First-principles data

aluminum-doped ZnTe (F-43m) with a dopant concentration of 5.6×10²⁰ atoms/cm³ (3.12% of the zinc replaced), ordered doping with neutral centers, lattice parameters constrained to undoped r2SCAN+rVV10 values, excluding spin-orbit coupling by LAK on r2SCAN geometries (remark: not checked against measurements) -> conduction band edge shift ΔEc on doping (lowest split level) -0.086 eV, spectral weight of the lowest level of the split conduction band edge 87 %, dopant-induced shift of the second-lowest CBM sublevel 0.131 eV, spectral weight of the second-lowest level of the split conduction band edge 12 %
2H-WSe2 (P63/mmc) with Cl on 1.56% of the Se sites (5.0×10²⁰ cm⁻³), bulk layered crystal, periodic array of neutral dopants, at the undoped r2SCAN+rVV10 lattice, no spin-orbit coupling by r2SCAN on r2SCAN+rVV10 geometries (remark: not checked against measurements) -> conduction band edge shift ΔEc on doping (lowest split level) -0.071 eV, spectral weight of the lowest level of the split conduction band edge 67 %, dopant-induced shift of the second-lowest CBM sublevel -0.018 eV, spectral weight of the second-lowest level of the split conduction band edge 27 %
cadmium-doped GaSb (F-43m) with a dopant concentration of 5.5×10²⁰ atoms/cm³ (3.12% of the gallium replaced), ordered doping with neutral centers, lattice parameters constrained to undoped r2SCAN+rVV10 values, excluding spin-orbit coupling by LAK on r2SCAN geometries (remark: not checked against measurements) -> conduction band edge shift ΔEc on doping (lowest split level) 0.031 eV, spectral weight of the lowest level of the split conduction band edge 84 %, dopant-induced shift of the second-lowest CBM sublevel 0.286 eV, spectral weight of the second-lowest level of the split conduction band edge 9 %
selenium-doped SiGe (F-43m) with a dopant concentration of 7.3×10²⁰ atoms/cm³ (3.12% of the germanium replaced), ordered-alloy model without spin-orbit coupling, periodic arrangement of neutral dopant atoms, undoped bulk r2SCAN cell dimensions by TASK on r2SCAN geometries (remark: not checked against measurements; its carriers are neither clearly free nor bound; the conduction band edge is ill-defined) -> conduction band edge shift ΔEc on doping (lowest split level) -0.337 eV, spectral weight of the lowest level of the split conduction band edge 45 %, dopant-induced shift of the second-lowest CBM sublevel -0.015 eV, spectral weight of the second-lowest level of the split conduction band edge 20 %, shift ΔE of the third-lowest CBM-derived level upon doping 0.246 eV, w3 of the split conduction band minimum 33 %
germanium (space group Fd-3m) substitutionally doped with vanadium to 3.4×10²⁰ atoms/cm³ (0.781 atomic percent), periodic dopants in the neutral charge state, undoped r2SCAN lattice vectors, spin-orbit effects omitted, bottom of the conduction band taken at L by r2SCAN (remark: not checked against measurements) -> doping-induced shift of the lowest level of the split conduction band edge (minority spin) 0.033 eV, spectral weight w of the lowest-lying sublevel of the minority-spin conduction-band edge 72 %, ΔE on doping, 2nd-lowest split CBM level (minority spin) 0.126 eV, host CBM character of the second-lowest CBM-derived minority-spin level 16 %
4H-SiC (P63mc) with Be on 2.78% of the Si sites (1.3×10²¹ cm⁻³), periodic array of neutral dopants, site beside 4 C (hexagonal), at the undoped r2SCAN lattice, site symmetry 3m, no spin-orbit coupling by r2SCAN (remark: not checked against measurements; another form is close in energy, and other methods may prefer it) -> doping-induced shift of the lowest level of the split conduction band edge (minority spin) 0.100 eV, spectral weight w of the lowest-lying sublevel of the minority-spin conduction-band edge 82 %, ΔE on doping, 2nd-lowest split CBM level (minority spin) 0.329 eV, host CBM character of the second-lowest CBM-derived minority-spin level 17 %
3C-SiC (F-43m) with S on 3.12% of the Si sites (1.5×10²¹ cm⁻³), periodic array of neutral dopants, at the undoped r2SCAN lattice, site symmetry 3m, no spin-orbit coupling by r2SCAN (remark: not checked against measurements; the conduction band edge is ill-defined) -> conduction band edge shift ΔEc on doping (lowest split level) -0.832 eV, spectral weight of the lowest level of the split conduction band edge 12 %, dopant-induced shift of the second-lowest CBM sublevel 0.040 eV, spectral weight of the second-lowest level of the split conduction band edge 66 %, shift ΔE of the third-lowest CBM-derived level upon doping 0.471 eV, w3 of the split conduction band minimum 9 %
BAs (F-43m) with C on 3.12% of the B sites (1.1×10²¹ cm⁻³), periodic array of neutral dopants, at the undoped r2SCAN lattice, no spin-orbit coupling by r2SCAN (remark: not checked against measurements) -> conduction band edge shift ΔEc on doping (lowest split level) -0.165 eV, spectral weight of the lowest level of the split conduction band edge 64 %, dopant-induced shift of the second-lowest CBM sublevel -0.018 eV, spectral weight of the second-lowest level of the split conduction band edge 28 %, shift ΔE of the third-lowest CBM-derived level upon doping 0.683 eV, w3 of the split conduction band minimum 8 %
wurtzite CdSe (P6₃mc) with an Ga-for-Cd substitution of 6.25%, 1.1×10²¹ per cm³, ordered doping with neutral centers, lattice parameters constrained to undoped r2SCAN+rVV10 values, excluding spin-orbit coupling by LAK on r2SCAN geometries (remark: not checked against measurements) -> conduction band edge shift ΔEc on doping (lowest split level) -0.287 eV, spectral weight of the lowest level of the split conduction band edge 83 %, dopant-induced shift of the second-lowest CBM sublevel 0.745 eV, spectral weight of the second-lowest level of the split conduction band edge 15 %
AlSb (F-43m) with a substitutional silicon concentration of 1.1×10²¹ cm⁻³ (6.25% of the aluminum sublattice), ordered doping with neutral centers, lattice parameters constrained to undoped r2SCAN+rVV10 values, excluding spin-orbit coupling by TASK on r2SCAN geometries (remark: not checked against measurements; the conduction band edge is ill-defined) -> doping-induced shift of the lowest level of the split conduction band edge (minority spin) -0.181 eV, spectral weight w of the lowest-lying sublevel of the minority-spin conduction-band edge 56 %, ΔE on doping, 2nd-lowest split CBM level (minority spin) 0.083 eV, host CBM character of the second-lowest CBM-derived minority-spin level 40 %
Zn2SnO4 (P4122) with a 3.12% W fraction on the Zn sublattice (7.7×10²⁰ cm⁻³), neutral impurity under periodic boundary conditions, site surrounded by 6 O, site-symmetry group 2, cell held at the undoped r2SCAN lattice, without spin-orbit coupling by LAK on r2SCAN geometries (remark: not checked against measurements) -> energy change from undoped to doped crystal for the lowest majority-spin sublevel of the conduction band minimum -0.126 eV, spectral weight carried by the lowest component of the split majority-spin conduction band edge 48 %, ΔE on doping (2nd-lowest sublevel of the split CB edge, majority spin) 0.045 eV, share of spectral weight in the second-lowest sublevel of the split CBM, majority spin 50 %
2H-MoTe2 (P63/mmc) with Os on 4.17% of the Mo sites (5.4×10²⁰ cm⁻³), bulk layered crystal, periodic array of neutral dopants, at the undoped r2SCAN+rVV10 lattice, site symmetry mm2, no spin-orbit coupling by TASK on r2SCAN+rVV10 geometries (remark: not checked against measurements) -> conduction band edge shift ΔEc on doping (lowest split level) -0.044 eV, spectral weight of the lowest level of the split conduction band edge 29 %, dopant-induced shift of the second-lowest CBM sublevel 0.013 eV, spectral weight of the second-lowest level of the split conduction band edge 21 %, shift ΔE of the third-lowest CBM-derived level upon doping 0.078 eV, w3 of the split conduction band minimum 10 %
ZnO:Ta (P6_3mc, N_Ta = 5.9×10²⁰ cm⁻³, substitutional on 1.39% of the Zn sublattice), without spin-orbit coupling, r2SCAN cell size and shape kept as before doping, periodically spaced neutral dopants, local point group 3m by LAK on r2SCAN geometries (remark: not checked against measurements; another form is close in energy, and other methods may prefer it; the conduction band edge is ill-defined) -> conduction band edge shift ΔEc on doping (lowest split level) -0.469 eV, spectral weight of the lowest level of the split conduction band edge 47 %, dopant-induced shift of the second-lowest CBM sublevel 0.490 eV, spectral weight of the second-lowest level of the split conduction band edge 49 %
InSb (F-43m) with S on 1.56% of the Sb sites (2.3×10²⁰ cm⁻³), periodic array of neutral dopants, at the undoped r2SCAN+rVV10 lattice, no spin-orbit coupling by LAK on r2SCAN geometries (remark: not checked against measurements) -> conduction band edge shift ΔEc on doping (lowest split level) -0.144 eV, spectral weight of the lowest level of the split conduction band edge 84 %, dopant-induced shift of the second-lowest CBM sublevel 0.405 eV, spectral weight of the second-lowest level of the split conduction band edge 12 %
2H-WS2 (space group P63/mmc) with Ti replacing 4.17% of the W atoms (7.7×10²⁰ cm⁻³), layered bulk, periodic dopants (q = 0), undoped r2SCAN+rVV10 cell, w/o SOC by LAK on r2SCAN+rVV10 geometries (remark: not checked against measurements; its carriers just fill a band of the ordered array, and might be free in a random alloy) -> conduction band edge shift ΔEc on doping (lowest split level) 0.029 eV, spectral weight of the lowest level of the split conduction band edge 56 %, dopant-induced shift of the second-lowest CBM sublevel 0.100 eV, spectral weight of the second-lowest level of the split conduction band edge 40 %
β-Ga2O3 (C2/m) with As on 4.17% of the Ga sites (1.6×10²¹ cm⁻³), periodic array of neutral dopants, site beside 6 O, at the undoped r2SCAN lattice, site symmetry m, no spin-orbit coupling by LAK on r2SCAN geometries (remark: not checked against measurements; another form is close in energy, and other methods may prefer it; the conduction band edge is ill-defined) -> conduction band edge shift ΔEc on doping (lowest split level) -1.740 eV, spectral weight of the lowest level of the split conduction band edge 25 %, dopant-induced shift of the second-lowest CBM sublevel 0.389 eV, spectral weight of the second-lowest level of the split conduction band edge 74 %